PBEsol run on α-cristobalite SiO2(101) slab bearing 4.9 single silanols (≡Si-OH) per square nanometer of surface, band of the bend of OH bonded to Hf (one mode per cell) at the reacting site after the step Hf-O-H* + Ti(OMe)4 → Hf-O-Ti(OMe)3* + MeOH (earlier: HfCl4 binds at O-H and loses Cl as HCl, then H2O replaces the grafted group's Cl with OH, releasing HCl (three times)), in-plane cell area of 1.6 nm² (remark: not checked against measurements; the product may have lower forms; less sure, as it couples to atoms that were held) finished: out-of-plane IR intensity per cell = 62 km/mol
PBEsol run on (001) face of silicon (2×1 structure, rest of the surface covered with H), band of the Si-B stretch of BH2 bonded to Ge and Si (one mode per cell) at the reacting site after the step BH3(g) → BH2* + H* (at the two atoms of one dimer (bare Si and bare Ge)), in-plane cell area of 2.4 nm² (remark: not checked against measurements; other bonds also changed, which the equation doesn't show; the product may have lower forms; rough, from few k-points) finished: IR intensity per cell summed over both in-plane directions = 3.5 km/mol